crystal & symmetry & system & theory & remark & formation enthalpy [eV] \\
\hline
V$_{4}$W$_{3}$ & I4/mmm, tetragonal & neutral vacant tungsten site ($\mathrm{Va_{W}}$) (14-fold site), V-rich environment, 35 atoms per supercell & PET-MAD-S 1.6 (machine-learned potential) & - & 3.5 \\
AgGaPdPt & P4mm, tetragonal & neutral silver on the platinum site ($\mathrm{Ag_{Pt}}$), 32-atom supercell, elemental reference states & r2SCAN & - & 0.9 \\
ordered Hf$_{0.25}$Ti$_{0.75}$NiSi & P$\bar{4}$3m, cubic & neutral nickel on the titanium site ($\mathrm{Ni_{Ti}}$), 24-atom supercell, elemental reference states & vdW-DF-C09 & doubtful: it includes the strain energy of another functional's geometry & 3.9 \\
O$_{8}$Si$_{3}$Ti & C2, monoclinic & neutral vacant oxygen site ($\mathrm{Va_{O}}$) (site 1 of 4), 24-atom supercell, elemental reference states & PBEsol & - & 5.2 \\
As$_{5}$Ga$_{5}$InP & Pm, monoclinic & neutral vacant gallium site ($\mathrm{Va_{Ga}}$) (site 2 of 5), 24-atom supercell, elemental reference states & rev-vdW-DF2 & doubtful: it includes the strain energy of another functional's geometry & 2.7 \\
O$_{2}$Sc$_{5}$ & P$\bar{1}$, triclinic & neutral vacant scandium site ($\mathrm{Va_{Sc}}$) (site 3 of 3), Sc-rich environment, 28 atoms per supercell & r2SCAN & - & 2.0 \\
C$_{5}$Hf$_{6}$N$_{2}$Ti & Cm, monoclinic & neutral vacant nitrogen site ($\mathrm{Va_{N}}$) (next to 6 Hf), 42-atom supercell, elemental reference states & HSE06 & doubtful: it includes the strain energy of another functional's geometry & 3.3 \\
BaInPt$_{4}$ & F$\bar{4}$3m, cubic & neutral helium interstitial ($\mathrm{He_{i}}$), 24-atom supercell, elemental reference states & PBEsol & - & 2.5 \\
GaPt$_{4}$Si & P4/mmm, tetragonal & neutral silicon on the platinum site ($\mathrm{Si_{Pt}}$), 24-atom supercell, elemental reference states & vdW-DF-cx & doubtful: it includes the strain energy of another functional's geometry & 1.9 \\
CoMg$_{13}$ & C2/m, monoclinic & neutral vacant magnesium site ($\mathrm{Va_{Mg}}$) (site 1 of 5), Mg-rich environment, 28 atoms per supercell & HSE06 & doubtful: it includes the strain energy of another functional's geometry & 0.6 \\
Pb$_{6}$SrY & Fm$\bar{3}$m, cubic & neutral vacant strontium site ($\mathrm{Va_{Sr}}$), 32-atom supercell, elemental reference states & MACE-MPA-0 (machine-learned potential) & - & 1.8 \\
bcc Na & - & neutral carbon interstitial ($\mathrm{C_{i}}$), 32-atom supercell, elemental reference states & HSE06 & doubtful: it includes the strain energy of another functional's geometry & 4.2 \\
GeRhY & Pnma, orthorhombic & neutral hydrogen interstitial ($\mathrm{H_{i}}$), 24-atom supercell, elemental reference states & LDA & doubtful: it includes the strain energy of another functional's geometry & -0.5 \\
H$_{2}$Hf$_{2}$Pd & I4/mmm, tetragonal & neutral vacant hydrogen site ($\mathrm{Va_{H}}$), 25-atom supercell, elemental reference states & PET-MAD-S 1.6 (machine-learned potential) & - & 0.5 \\
BaFeH$_{8}$Mg$_{2}$ & P$\bar{3}$m1, trigonal & neutral vacant hydrogen site ($\mathrm{Va_{H}}$) (1-fold site), 36-atom supercell, elemental reference states & HSE06 & - & 1.4 \\
ordered Ge$_{0.4375}$Si$_{0.5625}$ & Cm, monoclinic & neutral vacant silicon site ($\mathrm{Va_{Si}}$) (site 3 of 9), Si-rich environment, 48 atoms per supercell & HSE06 & doubtful: it includes the strain energy of another functional's geometry & 4.0 \\
YZrIr & P31m & neutral N interstitial, 27-atom cell, from the pure elements & LDA & doubtful: it includes the strain energy of another functional's geometry & -3.5 \\
SnGeSi2O8 & P-4 & neutral Ge-on-Si antisite, 24-atom cell, from the pure elements & HSE06 & - & 3.7 \\
ordered Ga$_{0.75}$Al$_{0.25}$Se$_{0.625}$S$_{0.375}$ & P3m1, trigonal & neutral hydrogen interstitial ($\mathrm{H_{i}}$), 48-atom supercell, elemental reference states & HSE06+D3(BJ) & doubtful: it includes the strain energy of another functional's geometry & 1.7 \\
Al$_{9}$Mg$_{5}$ & R$\bar{3}$m, rhombohedral & neutral aluminum on the magnesium site ($\mathrm{Al_{Mg}}$) (16-fold site), Mg-rich environment, 56 atoms per supercell & r2SCAN & - & 0.5 \\
Al$_{2}$InN$_{6}$Sc$_{3}$ & Cm, monoclinic & neutral indium on the aluminum site ($\mathrm{In_{Al}}$) (5-fold site), 36-atom supercell, elemental reference states & LAK & doubtful: it includes the strain energy of another functional's geometry & 2.9 \\
ordered Hf$_{0.5}$Ti$_{0.5}$NiGe$_{2}$ & P4mm, tetragonal & neutral titanium self-interstitial ($\mathrm{Ti_{i}}$), 32-atom supercell, elemental reference states & PBEsol & - & 1.4 \\
TiTaMo4 & Cmmm & neutral Mo vacancy (site 2 of 2), 36-atom cell, from the pure elements & PET-OMAD-S (machine-learned potential) & - & 3.5 \\
MnFe4Co3 & R-3m & neutral Co vacancy, 32-atom cell, from the pure elements & r2SCAN & - & 2.5 \\
Ge$_{2}$Si & P$\bar{3}$m1, trigonal & neutral lithium interstitial ($\mathrm{Li_{i}}$), Ge-rich environment, 24 atoms per supercell & r²SCAN+rVV10 & - & 0.4 \\
MgAg2SiS4 & I-42m & neutral Mg vacancy, 32-atom cell, from the pure elements & PBEsol & doubtful & 4.0 \\
MoTiTe4 & P-6m2 & neutral Te-on-Ti antisite, 24-atom cell, from the pure elements & rev-vdW-DF2 & - & 2.9 \\
Pt6Ga8Si & R-3 & neutral Pt vacancy, 30-atom cell, from the pure elements & r2SCAN & - & 2.0 \\
AsCd$_{4}$ISe$_{2}$ & I$\bar{4}$2m, tetragonal & neutral iodine on the arsenic site ($\mathrm{I_{As}}$), 32-atom supercell, elemental reference states & LDA & doubtful: it includes the strain energy of another functional's geometry & 0.6 \\
Ba2In5Ga3 & P-4m2 & neutral Ga vacancy (4-fold site), 30-atom cell, from the pure elements & r2SCAN & - & 0.5 \\
ordered Cd$_{0.375}$Zn$_{0.625}$Te & R3m, rhombohedral & neutral cadmium on the zinc site ($\mathrm{Cd_{Zn}}$) (site 5 of 5), 48-atom supercell, elemental reference states & r2SCAN & - & 0.0 \\
Bi$_{2}$Pd$_{3}$S$_{2}$ & I2$_{1}$3, cubic & neutral bismuth self-interstitial ($\mathrm{Bi_{i}}$), 28-atom supercell, elemental reference states & PET-OMAD-S (machine-learned potential) & - & 2.4 \\